Computed values

Formula; Space group; Theory; Result
ErRuGa3; Pm-3m; r2SCAN; D(E_F) 0.31 per eV per atom
Ti4CN3; Pm-3m; r2SCAN; "elastic modulus c11 603 GPa; elastic modulus c12 134 GPa; elastic modulus c44 196 GPa"
Gd2TeO6; P212121; r2SCAN; "linear pressure coefficient of E_g 36.4 meV/GPa; calculated ∂E_g/∂(ln V) -4.98 eV; calculated rate of change of the minimum vertical gap with the natural logarithm of volume -5.34 eV; volume dependence of the magnetic moment, ∂ln m/∂ln V 0.01; inverse volume compressibility 137 GPa"
Mn2CrTaO6; R3; r²SCAN+U; "energy above the convex hull 44 meV/atom; crystal density 6.66 g cm⁻³; ΔE_f with SOC -2.532 eV atom⁻¹"
MgHfRh4Zn2; P4/mmm; r2SCAN; "distance between the nearest magnesium and rhodium atoms 2.65 angstrom; distance between the nearest rhodium and zinc atoms 2.65 angstrom; distance between the nearest hafnium and rhodium atoms 2.68 angstrom"
MgHf2C; P6_3/mmc; r2SCAN; "elastic modulus c11 247 GPa; elastic modulus c12 72.5 GPa; elastic modulus c13 33.3 GPa; elastic modulus c33 192 GPa; elastic modulus c44 24.2 GPa"
Y2PdPt3Ga4; P-4m2; r2SCAN; N(E_F) including spin-orbit coupling 0.50 per eV per atom
ScPdPtGa; F-43m; r2SCAN; "number of electrons in occupied 3d states per Sc atom 1.8; DOS-weighted average of E − E_F over occupied Sc 3d states -3.07 eV; number of electrons in occupied 4d states per Pd atom 9.3; DOS-weighted average of E − E_F over occupied Pd 4d states -3.51 eV; number of electrons in occupied 5d states per Pt atom 9.0; DOS-weighted average of E − E_F over occupied Pt 5d states -3.78 eV"